formula & system & theory & remark & result \\
\hline
clean (11$\bar{2}$0) surface of 4H-SiC & etch step Cl2(g) → 2 Cl (each on 1 Si) (Cl2 breaking its Cl-Cl bond), periodic surface cell, 1.07 nm² in area & rev-vdW-DF2//r²SCAN+rVV10 & not checked against measurements & energy of adsorption before the reaction step (negative if bound) -0.71 eV \\
Ge(100)-(2×1) with 0.5 ML OH and 0.5 ML H, one of each per dimer, every OH on the same side of the dimer row & reaction O-H* + Sn(NMe2)4 → O-Sn(NMe2)3* + HNMe2 (first ligand exchange), slab model with a 1.28 nm² lateral cell & ωB97M-V//r²SCAN+rVV10 & not checked against measurements & energy of adsorption before reaction, with negative values for bound states -1.13 eV; E$_{rxn}$ (separated products vs. separated reactants) -1.11 eV; ΔE$_{rxn}$ from the separated reactants to the separated products, at the most favourable site found -1.16 eV; ΔE$_{rxn}$ from the separated reactants to the adsorbed products, prior to desorption -1.50 eV; energy cost of desorbing the gaseous product from the surface 0.39 eV \\
bare GaAs(110) & reaction PH3(g) → PH2* + H* (dissociative adsorption; PH2 goes to the In atom and H to the As atom) at two bonded surface atoms (bare In and bare As), slab model with a 1.35 nm² lateral cell & HSE06-D3(BJ)//r²SCAN+rVV10 & not checked against measurements; the adsorbed state is at another site & energy of adsorption before reaction, with negative values for bound states -0.95 eV \\
H-terminated Si(100)-(2×1) with one H per dimer atom & reaction Si-H* + Ti(NMe2)4 → Si-NMe2* + TiH(NMe2)3 (ligand's swap with surface hydrogen), simulation box cross-sectional area: 1.18 nm2 & RPBE//r²SCAN+rVV10 & not checked against measurements & energy change on reactant adsorption (adsorbed minus separated) 0.45 eV; energy of reaction ΔE$_{r}$ (reactants and products both separated) 0.74 eV; energy of the adsorbed products relative to the separated reactants, prior to desorption 1.93 eV; ΔE for desorption of the volatile product -1.19 eV \\
(101) face of α-cristobalite (SiO$_{2}$) bearing 4.9 single silanols (≡Si–OH) per square nanometre & reaction O-BH2* + H2O → O-BH(OH)* + H2 (co-reactant's ligand exchange; following O-H* + BH3 → O-BH2* + H2; the grafted B is bonded to one O of the surface), simulation box cross-sectional area: 1.63 nm2 & HSE06-D3(BJ)//r²SCAN+rVV10 with a ωB97M-V cluster correction & not checked against measurements & energy change on reactant adsorption (adsorbed minus separated) -0.88 eV; energy of reaction ΔE$_{r}$ (reactants and products both separated) -1.33 eV; energy of the adsorbed products relative to the separated reactants, prior to desorption -1.40 eV; ΔE for desorption of the volatile product 0.07 eV \\
Pt(111), with a quarter layer of O in fcc hollows (2×2) & etch step HCl(g) → Cl (on 1 Pt) + H (on 1 O) (HCl splitting its H-Cl bond, starting over Pt and O), 1.07 nm² cell & rev-vdW-DF2//r²SCAN+rVV10 & not checked against measurements; its electronic state is in doubt & energy of adsorption before the reaction step (negative if bound) -0.35 eV; energy change from the separated reactants to the product -0.87 eV \\
hydroxylated α-Al$_{2}$O$_{3}$(0001) with 15.3 bridging OH per nm² & reaction O-Ti(OiPr)3* + H2O → O-Ti(OH)(OiPr)2* + iPrOH (co-reactant's ligand exchange; following O-H* + Ti(OiPr)4 → O-Ti(OiPr)3* + iPrOH; the grafted Ti is bonded to one O and two OH of the surface), simulation box cross-sectional area: 1.37 nm2 & RPBE//r²SCAN+rVV10 & not checked against measurements & energy change on reactant adsorption (adsorbed minus separated) -0.25 eV; energy of reaction ΔE$_{r}$ (reactants and products both separated) -0.20 eV; energy of the separated products relative to the separated reactants for the best site identified -0.30 eV; energy of the adsorbed products relative to the separated reactants, prior to desorption 0.02 eV; ΔE for desorption of the volatile product -0.22 eV \\
NH$_{2}$- and H-covered AlN(10$\bar{1}$0), each outermost Al bearing one NH$_{2}$ and each outermost N one H & reaction N-H* + AlHMe2 → N-AlMe2* + H2 (first ligand exchange), slab model with a 0.93 nm² lateral cell & HSE06-D3(BJ)//r²SCAN+rVV10 & not checked against measurements & energy of adsorption before reaction, with negative values for bound states -1.81 eV; E$_{rxn}$ (separated products vs. separated reactants) -2.09 eV; ΔE$_{rxn}$ from the separated reactants to the separated products, at the most favourable site found -2.44 eV; ΔE$_{rxn}$ from the separated reactants to the adsorbed products, prior to desorption -0.97 eV \\
otherwise H-covered InN(0001) & reaction GaCH3(g) + NH2* → NH(GaH(CH3))* (insertion in a surface bond) at a surface In atom, H on three top atoms in four, a neighbouring In bears H, 1.30 nm² cell & rev-vdW-DF2//r²SCAN+rVV10 & not checked against measurements; its electronic state is in doubt; the path was followed in a higher electronic state; the surface has already gained unpaired spins; the surface rearranged as it relaxed & energy of adsorption before reaction, with negative values for bound states -2.24 eV \\
NH$_{2}$/NH-terminated β-Si$_{3}$N$_{4}$(0001) (6.0 and 6.0 nm⁻², respectively) & etch step (*N)2(*NH)Si(NH2) + HI(g) → (*N)2(*NH)SiI + NH3(g) (HI replacing NH2), periodic surface cell, 1.50 nm² in area & ωB97M-V//r²SCAN+rVV10 & not checked against measurements; a proton is already shared or passed in the adsorbed state & energy of adsorption before the reaction step (negative if bound) -1.16 eV \\
bare AlSb(110) & reaction Ga(C2H5)3(g) → Ga(C2H5)2* + C2H5* (dissociative adsorption; Ga(C2H5)2 goes to the Sb atom and C2H5 to the Al atom) at two bonded surface atoms (bare Al and bare Sb), slab model with a 1.61 nm² lateral cell & r²SCAN+rVV10 & not checked against measurements & energy of adsorption before reaction, with negative values for bound states -1.27 eV; energy change on going from the separated reactants to the product -1.68 eV \\
tetragonal SrTiO$_{3}$(001) exposing a bare TiO$_{2}$ surface plane & etch step Br2(g) → Br (on 1 O) + Br (on 1 Ti) (Br2 breaking its Br-Br bond), periodic surface cell, 1.21 nm² in area & HSE06-D3(BJ)//r²SCAN+rVV10 & not checked against measurements & energy of adsorption before the reaction step (negative if bound) -0.83 eV; energy change from the separated reactants to the product -1.00 eV \\
amorphous HfO$_{2}$ (6.7 F nm⁻²) & ligand transfer F* + AlCl3 → Cl* + AlFCl2, which hands Cl to a top Hf atom (originally bonded to 5 F and 1 O), periodic surface cell, 1.19 nm² in area & r²SCAN+rVV10 & not checked against measurements; one patch of a glass that a learned potential made; the surface is metastable, as it has a lower form & energy of adsorption before the reaction step (negative if bound) -2.24 eV; reaction energy at infinite separation of both reactants and products 0.01 eV; ΔE$_{rxn}$ (separated reactants → adsorbed products, before desorption) -2.12 eV; desorption energy of the gaseous reaction product 2.13 eV \\
H-terminated Si$_{0.5}$Ge$_{0.5}$(100)-(2×1) with one H per dimer atom & etch step (*Ge)(*Si)(*SiH)GeH + H2O(g) → (*Ge)(*Si)GeH(OH) + *SiH2 (H2O breaking the Ge-Si dimer bond), reactive Ge (initial bond lengths to H, Si, Si, Ge of 1.54, 2.40, 2.46, 2.44 Å), scission of the 2.46 Å bond, 1.22 nm² supercell & HSE06-D3(BJ)//r²SCAN+rVV10 with a ωB97M-V cluster correction & not checked against measurements; one random arrangement of the alloy & energy change on adsorption of the intact reactant (negative if bound) -0.22 eV; E$_{rxn}$ (product minus isolated reactants) -0.09 eV \\
hydroxylated β-Ga$_{2}$O$_{3}$(010) with 5.8 terminal and 5.8 bridging OH/nm² & reaction O-H* + GaI3 → O-GaI2* + HI (first ligand exchange), slab model with a 1.37 nm² lateral cell & rev-vdW-DF2//r²SCAN+rVV10 & not checked against measurements & energy of adsorption before reaction, with negative values for bound states -1.34 eV; E$_{rxn}$ (separated products vs. separated reactants) -0.71 eV; ΔE$_{rxn}$ from the separated reactants to the adsorbed products, prior to desorption -0.70 eV; energy cost of desorbing the gaseous product from the surface -0.01 eV \\
(100) surface of HfF$_{4}$ & ligand transfer F* + BCl3 → Cl* + BFCl2, which hands Cl to a top Hf atom (originally bonded to 6 F; already with 2 Cl in place of as many F), periodic surface cell, 1.52 nm² in area & rev-vdW-DF2//r²SCAN+rVV10 & not checked against measurements & energy of adsorption before the reaction step (negative if bound) -0.23 eV \\
clean GaAs(110) & reaction Si2H6(g) → SiH3* + SiH3* (dissociative adsorption; SiH3 goes to the Ga atom and SiH3 to the As atom) at two bonded surface atoms (bare Ga and bare As), 1.35 nm² cell & rev-vdW-DF2//r²SCAN+rVV10 & not checked against measurements & energy of adsorption before reaction, with negative values for bound states -0.38 eV; energy change on going from the separated reactants to the product -0.87 eV \\
hydroxylated MgO(111), with 13.1 bridging OH per nm² & reaction O-H* + Ti(NMe2)4 → O-Ti(NMe2)3* + HNMe2 (first ligand exchange), 0.91 nm² cell & HSE06-D3(BJ)//r²SCAN+rVV10 & not checked against measurements & energy change on reactant adsorption (adsorbed minus separated) -1.10 eV; energy of reaction ΔE$_{r}$ (reactants and products both separated) -1.46 eV; energy of the separated products relative to the separated reactants for the best site identified -1.49 eV; energy of the adsorbed products relative to the separated reactants, prior to desorption -1.42 eV; ΔE for desorption of the volatile product -0.04 eV \\
hydroxylated rutile SnO2(110), with 4.7 terminal OH and 4.7 bridging OH per nm² & reaction O-H* + InMe2(dmp) → O-InMe(dmp)* + CH4 (first ligand exchange; dmp = 3-dimethylaminopropyl), 1.29 nm² cell & r²SCAN+rVV10 & not checked against measurements; sensitive to the slab's thickness & energy of adsorption before reaction, with negative values for bound states -0.69 eV \\
clean GaAs(110) & reaction PH3(g) → PH2* + H* (dissociative adsorption; PH2 goes to the Al atom and H to the As atom) at two bonded surface atoms (bare Al and bare As), 1.35 nm² cell & RPBE//r²SCAN+rVV10 & not checked against measurements & energy of adsorption before reaction, with negative values for bound states -0.40 eV; energy change on going from the separated reactants to the product -0.17 eV \\